DFT results

Q: What does r²SCAN+rVV10 give for the reaction Hf(OCH3)2* + 2 F* → Hf vacancy + HfF2(OCH3)2(g) at a top Hf atom (originally bonded to 5 F and 1 O) on non-crystalline HfO₂ with 6.7 F atoms per square nanometre (surface area of 1.19 nm² per cell) (remark: not checked against measurements; one patch of a glass that a learned potential made; the surface is metastable, as it has a lower form)?
A: The energy required for desorption of the etch product is 5.02 eV.

Q: What does ωB97M-V//r²SCAN+rVV10 give for the reaction Hf* + 4 F* → Hf vacancy + HfF4(g) at a top Hf atom (originally bonded to already come out onto the surface, 6.3 Å from its site, and has 6 F) on F-terminated m-HfO₂(1̄11) (18.3 F nm⁻²) (reconstructed surface, 1.31 nm² cell) (remark: not checked against measurements; the surface has many rebuilt forms, and lower ones may exist; the surface is metastable, as it has a lower form)?
A: The energy required for desorption of the etch product is 2.95 eV.

Q: What does HSE06-D3(BJ)//r²SCAN+rVV10 give for the reaction Ni(tfac)2* → Ni vacancy + Ni(tfac)2(g) (tfac = trifluoroacetylacetonate) at a top Ni atom (originally bonded to 5 Cl) on (101̄4) NiCl₂ (surface area of 1.44 nm² per cell) (remark: not checked against measurements; another spin state is close in energy)?
A: The energy required for desorption of the etch product is 2.25 eV.

Q: What does ωB97M-V//r²SCAN+rVV10 give for the reaction Al(CH3)2* + F* → Al vacancy + AlF(CH3)2(g) at a top Al atom (originally bonded to 2 O and 2 F) on non-crystalline Al₂O₃ with 7.2 F atoms per square nanometre (surface area of 1.11 nm² per cell) (remark: not checked against measurements; a state may be metastable; one patch of a glass that a learned potential made; the surface is metastable, as it has a lower form)?
A: The energy required for desorption of the etch product is 2.61 eV.

Q: What does RPBE//r²SCAN+rVV10 give for the reaction Hf(C2H5)3* + F* → Hf vacancy + HfF(C2H5)3(g) at a top Hf atom (originally bonded to 6 F) on (100) HfF₄ (surface area of 1.52 nm² per cell) (remark: not checked against measurements)?
A: The energy required for desorption of the etch product is -1.00 eV.

Task: estimate the HSE06-D3(BJ)//r²SCAN+rVV10 result for the reaction Ti(hfac)2* + 2 F* → Ti vacancy + TiF2(hfac)2(g) at a top Ti atom (originally bonded to 4 O and 2 F) on fluorinated anatase TiO₂(101) with an F coverage of 10.3 nm⁻² (surface area of 1.16 nm² per cell) (remark: not checked against measurements; a state may be metastable; crowded by its periodic images).
Answer: energy required for desorption of the etch product 2.31 eV

Task: estimate the HSE06-D3(BJ)//r²SCAN+rVV10 result for the reaction Zr(NH2)4* → Zr vacancy + Zr(NH2)4(g) at a top Zr atom (originally bonded to 6 F) on β-ZrF4(100) (1.54 nm² cell) (remark: not checked against measurements; a state may be metastable).
Answer: energy required for desorption of the etch product 4.36 eV

Task: estimate the rev-vdW-DF2//r²SCAN+rVV10 result for the reaction Zn(CH3COO)* + F* → Zn vacancy + ZnF(CH3COO)(g) at a top Zn atom (originally bonded to 4 F and 1 O) on fluorinated wurtzite ZnO(10-10), with 11.9 F per nm² (1.34 nm² cell) (remark: not checked against measurements; the surface is metastable, as it has a lower form).
Answer: energy required for desorption of the etch product 2.36 eV